Simulation summary

Within PBE, Ge$_2$HfO$_8$Si in Pm (remark: doubtful: it includes the strain energy of another functional's geometry) is found to have a heat of formation of -2.26 eV per atom.
Within PBE, MgSiZn in P$\bar{6}$m2 is found to have a heat of formation of 0.02 eV per atom.
Within r2SCAN, IrMo$_3$ in Pmm2 (remark: doubtful: it includes the strain energy of another functional's geometry) is found to have a heat of formation of 0.09 eV per atom.
Within LDA, NbRu$_6$Ta in P4/mmm is found to have a heat of formation of -0.15 eV per atom.
SiGe7 in Pmm2 was studied in PBE, where its heat of formation equals 0.01 eV per atom.
Li$_2$MgS$_4$Si in Pmn2$_1$ was studied in PBE, where its heat of formation equals -1.19 eV per atom.
Li$_2$Se$_2$Ta in P$\bar{4}$m2 was studied in LDA, where its heat of formation equals -0.48 eV per atom.
La3YFe4O12 in Im-3m was studied in LDA (remark: doubtful: it includes the strain energy of another functional's geometry), where its heat of formation equals -2.75 eV per atom.
Within PBE+D3(BJ), GaSb$_3$Te$_6$ in Cm is found to have a heat of formation of -0.13 eV per atom.
Within PBE, ReV$_4$W$_3$Zr$_4$ in C2/m is found to have a heat of formation of -0.17 eV per atom.
Co$_3$Fe$_5$Ni$_2$ in P4/mmm was studied in LDA, where its heat of formation equals 0.08 eV per atom.
LuMg$_6$Sc in P$\bar{6}$m2 was studied in r2SCAN+rVV10 (remark: doubtful: it includes the strain energy of another functional's geometry), where its heat of formation equals -0.03 eV per atom.
Within SCAN, LuY in P-6m2 (remark: doubtful: it includes the strain energy of another functional's geometry) is found to have a heat of formation of 0.03 eV per atom.
GeHfO$_8$Zr$_2$ in Pmm2 was studied in RPBE (remark: doubtful: it includes the strain energy of another functional's geometry), where its heat of formation equals -2.67 eV per atom.
Al2GaP2As in Imm2 was studied in SevenNet-0 (machine-learned potential), where its heat of formation equals -0.54 eV per atom.
Within WC, Nb3HfO8 in C222 is found to have a heat of formation of -2.89 eV per atom.